Simulation summary

Q: What does transition-state theory on ωB97M-V with Lindemann falloff give for the gas-phase reaction Ni(Me-amd)2 → NiH(Me-amd) + CH3NC(CH3)NCH2 (Me-amd: N,N'-dimethylacetamidinate) (remark: this method missed its lab check on main-group rates; the saddle lies below the separated products; unsure, as CCSD(T) disagrees; a ground state's spin is unsure; a bond opens before this saddle, over an unknown barrier; the products need a change of spin)?
A: The log10(k_max / s⁻¹) at 300 °C in 100 Pa N₂, with k_max an upper bound on the rate constant is -2.3.

Task: estimate the transition-state theory on HSE06-D3(BJ)//r2SCAN+rVV10 result for the reaction [C4H12NSi]* + Mo(PhEt)2 → [C4H12NSi]Mo(PhEt)* + PhEt (Mo(PhEt)2 = bis(ethylbenzene)molybdenum) at a full inhibitor layer of bis(dimethylamino)dimethylsilane (bound by SiMe2(NMe2)2 + H* → SiC4H12N* + C2H7N; 2.1 per nm²), less one molecule per cell, on amorphous SiO₂ with 4.1 OH/nm² (lateral cell area 1.45 nm², under 10 Pa of gas) (remark: not checked against measurements; a lower path may exist; from a constrained structure, not a true saddle; one patch of a glass that a learned potential made; the reference layer relaxed to a lower form; the slab has a lower form; with estimated vibrations).
Answer: log10 of the first-order rate constant for reaction of the adsorbed species, in s⁻¹, at 250 °C -14.3

Q: What does r2SCAN give for Au at the Σ5 (310)[001] symmetric tilt grain boundary in fcc Cu (most stable site, one solute atom per 0.81 nm²)?
A: The minimum Au-Cu distance from the solute is 2.65 Å, the Au solute charge from Bader analysis is -0.44 e and the Voronoi atomic volume of segregated Au is 14.7 Å³.

Q: What does HSE06 give for an adatom of W on free-standing monolayer WS2 (2H) under 2% biaxial tension (remark: the same atoms are lower as another defect; a charge is only barely stable; such values missed their lab check)?
A: The trap level E_t − E_v (0/-) is 1.82 eV, the trap depth E_c − E_t (0/-) is 0.05 eV and the defect level ε(0/-1) with respect to the vacuum level is -4.20 eV.

Task: estimate the PBE0-D3(BJ)/SMD//B3LYP-D4 with no outer waters result for the aqueous conversion of [Ce(C6H4O2)(OH)(H2O)4] (distorted pentagonal bipyramidal, doublet, ligand bound by 2 phenolic O) to [Ce(C6H4O2)(OH)(H2O)2] (trigonal bipyramidal, doublet, ligand bound by 2 phenolic O) (balanced by liquid water; ligand, in any protonation state: catecholate) (remark: not checked against measurements).
Answer: ΔG⦵ at 25 °C -8.3 kJ/mol

Task: estimate the harmonic transition-state theory on RPBE//rev-vdW-DF2 result for H loss from SiHF₂* to give SiF₂* and H* on Si-terminated C49-TiSi₂(021) (a axis shortest, b axis longest) (remark: the barrier may be too low, as DFT didn't follow the whole path).
Answer: log10 k_fwd (s⁻¹) at 200 °C 7.8, log10 k_fwd (s⁻¹) at 300 °C 8.7, log10 k_fwd (s⁻¹) at 400 °C 9.4 and common logarithm of the rate constant of the back reaction in s⁻¹ per site, at 300 °C and unit coverages 5.7

Q: What does r2SCAN+rVV10//rev-vdW-DF2 give for the reaction Ru(acac)2(CO)2(g) + 3 HCHO(g) → Ru(s) + 3 C2H2(g) + 9 CO(g) + 7 H2(g) (acac: acetylacetonate) (remark: this method missed its lab check, putting depositions too far uphill)?
A: The electronic energy change of the reaction, ΔE is 18.33 eV, the Gibbs free energy of reaction at 200 °C and 1 bar partial pressure of each gas is 6.02 eV, the Gibbs free energy of reaction at 300 °C and 1 bar partial pressure of each gas is 3.88 eV and the Gibbs free energy of reaction at 400 °C and 1 bar partial pressure of each gas is 1.74 eV.

Task: estimate the transition-state theory on optB88-vdW//r2SCAN+rVV10 result for the reaction Mo(cht)(CO)3 → Mo(cht)(CO)2* + CO* (Mo(cht)(CO)3 = tricarbonyl(cycloheptatriene)molybdenum) at a full inhibitor layer of butanethiol (bound by BuSH → C4H9S* + ½ H2; 5.9 per nm²), less one molecule per cell, on bare Mo(110) slab (lateral cell area 1.54 nm², under 10 Pa of gas) (remark: not checked against measurements; a higher saddle may lie on the way; from a constrained structure, not a true saddle; other bonds change too; the inhibitors move aside, over an unknown barrier; the top may be a constrained point on the way into the layer; with estimated vibrations).
Answer: activation energy of the reaction from the adsorbed state, from the local Arrhenius slope at 250 °C 2.60 eV, log10 of the first-order rate constant for reaction of the adsorbed species, in s⁻¹, at 250 °C -14.8 and log10 γ (γ = reaction probability per collision) at 250 °C -25.1

Q: What does RPBE ΔSCF on r2SCAN+rVV10 geometries give for a C atom (bonded to 3 H and Al) of intact adsorbed AlMe2Cl on pristine TiN(100) (at a coverage of 0.86/nm²) (remark: not checked against measurements)?
A: The C 1s XPS chemical shift vs. gas-phase Al(CH3)2Cl (its C bonded to 3 H and Al), corrected by adding the work function of the surface without the adsorbate is -2.83 eV.

Q: What does PBEsol (partly with r2SCAN force constants) + T-matrix and Boltzmann transport give for aluminum-site arsenic in AlN (q = -2, As relaxed off-site, no electron–phonon scattering, defect density 1e20 cm⁻³, isotropic average) (remark: the same calculation in r2SCAN missed its lab check on dopants that give free carriers; the defect's scattering is probably a little low; from a small supercell, whose images affect the defect strongly)?
A: The drop in κ_lat at T = 300 K is 74 % and the additional thermal resistivity at 300 K is 9.0 m K/kW.

Q: What does scalar-relativistic MP2 give for an isolated neutral Ar–Ge atom pair (head-on approach along the lowest potential curve found, at the stated c.m. energy) (remark: not checked against measurements)?
A: The internuclear separation at closest approach for E = 1 eV is 2.178 Å, the internuclear separation at closest approach for E = 3 eV is 1.896 Å, the internuclear separation at closest approach for E = 10 eV is 1.581 Å, the internuclear separation at closest approach for E = 30 eV is 1.303 Å, the internuclear separation at closest approach for E = 100 eV is 1.000 Å and the internuclear separation at closest approach for E = 300 eV is 0.736 Å.

Q: What does PBEsol ΔSCF on r2SCAN+rVV10 geometries give for a surface Al atom (bonded to 9 Al, and to Mo of the adsorbate; 0.2 Å below the adsorbate-free surface's top heavy atom) beside intact adsorbed MoO2Cl2 on Al(111) (clean surface) (at a coverage of 0.91/nm²) (remark: its lab check passed, but had no case like this; partly dissociated, with a bond stretched by over 18%; at best metastable, as a reacted form is lower)?
A: The BE(Al 2p3/2) relative to the Fermi edge with single-line experimental calibration is 72.23 eV and the ΔE_B(Al 2p3/2) relative to the substrate line is -0.41 eV.

Q: What does PBEsol give for TiO₂ with a rutile-type crystal structure (epitaxial (111) film, 25% of the misfit to IrO₂ accommodated elastically, space group C2/m, undistorted rutile axes with a ≤ b) (remark: the same calculation in PBEsol on the r2SCAN+rVV10 structure missed its lab check; its symmetry isn't settled)?
A: The optical dielectric constant along the a axis is 7.27, the relative permittivity at optical frequencies for E ∥ b is 7.27 and the electronic (ion-clamped) permittivity along c is 8.74.

Q: What does LDA give for perovskite CaTiO₃ with 2 substitutional Y_Ti and 1 V_O in 8 formula units (most stable of the configurations tested, unstressed, P1 space group) (remark: not checked against measurements)?
A: The computed bandgap energy is 3.11 eV.

Q: What does one-shot HSE06 on r2SCAN+rVV10 orbitals and geometries give for a free-standing (112)-oriented anatase TiO₂ film (I41/amd, 6 cation layers thick) (HF adsorbed on both faces, 3 per 29 Å² on each) (remark: not checked against measurements; some molecules are loosely bound and turn easily; sensitive to the arrangement of H; the k-mesh can miss a band edge)?
A: The ionisation potential averaged over the two faces is 8.82 eV.

Q: What does r2SCAN give for the recoil ejection of SiF from the surface of Si(100)-(2×1), with one Cl on each dimer atom, then modified (Cl replaced by F: 3.4 per nm²) (kick along the outward normal to the group SiF as a whole, which has 3 Si-Si bonds to the surface and whose Si lies 1.93 Å below the highest atom, 1.18 nm² cell at 0 K) (remark: Bader's method divides the host's own bonds unreliably)?
A: The pre-kick Bader charge of the kicked Si is 0.83 e and the average net atomic charge (Bader) per Si atom bonded to it before the recoil is applied is 0.26 e.